Calculated properties

In3Al3NP5 (space group P3m1) / PBEsol / elastic stiffness c44: 33.78 GPa / Poisson's ratio νH in the Hill approximation: 0.298 / HV (empirical estimate): 5.791 GPa / longitudinal wave speed cL in a polycrystal: 5.856 km/s / polycrystalline transverse sound velocity: 3.139 km/s / θD^el: 377.5 K
MoPd6Al (space group P4/mmm) / PET-OMat-S (machine-learned potential) / elastic stiffness c44: 88.90 GPa / Poisson's ratio νH in the Hill approximation: 0.307 / longitudinal wave speed cL in a polycrystal: 5.042 km/s / polycrystalline transverse sound velocity: 2.659 km/s / θD^el: 358.9 K
PtAgCaGe2 (space group I-4m2, no. 119) / PET-OMAD-S (machine-learned potential) / elastic stiffness c44: 35.07 GPa / Poisson's ratio νH in the Hill approximation: 0.355 / longitudinal wave speed cL in a polycrystal: 3.953 km/s / polycrystalline transverse sound velocity: 1.873 km/s / θD^el: 235.0 K
AlInNi2Pd2Ti2 (space group P-4m2, no. 115) / PET-OMat-S (machine-learned potential) / elastic stiffness c44: 71.00 GPa / Poisson's ratio νH in the Hill approximation: 0.381 / longitudinal wave speed cL in a polycrystal: 4.996 km/s / polycrystalline transverse sound velocity: 2.191 km/s / θD^el: 299.5 K